DFT results

OsAcSi (P4/nmm)
functional: r2SCAN meta-GGA
V/N: 23.6 Å3/atom

SbB3O6 (C2), Be_B center
functional: the study of a defect (r²SCAN, against HSE06's band edges, with one trapped carrier's self-interaction removed)
ΔEf of the defect at midgap under optimal growth conditions for its formation: 0.32 eV

(211) NiCaH3 surface (Pm-3m), treated as non-magnetic
functional: r²SCAN+rVV10
electron work function: 3.10 eV

ZnRbCsO2 (C2/m)
functional: r2SCAN meta-GGA
V/N: 25.1 Å3/atom

Hg2Hf2O (P-3m1)
functional: r2SCAN meta-GGA
formation energy: -0.98 eV/atom

(0001) Si4BC4P surface (P3m1)
functional: r2SCAN meta-GGA
remark: may be polar
specific surface energy: 3.28 J m-2

BiErGeO5 (Pbca), neutral V_O center
functional: r2SCAN meta-GGA
remark: 4f moments left out
change in net spin moment caused by a single vacancy: 0.00 μ_B

ZnSbO2Br (P4mm)
functional: r²SCAN+D4
V/N: 18.1 Å3/atom